{"formula": "hydroxylated anatase TiO2(001), with 4.7 terminal OH per nm²", "case": "surface Ti atom (bonded to 6 O; 1.5 Å below the adsorbate-free surface's top heavy atom) beside intact adsorbed SiHCl3, coverage 0.78 per nm²", "xc": "r2SCAN on r2SCAN+rVV10 geometries", "remark": "the real surface's full reconstruction is left out", "Ti Bader charge (ground state) [e]": 2.34, "final-state partial charge on Ti from Bader analysis, including the charge of the core hole [e]": 2.14}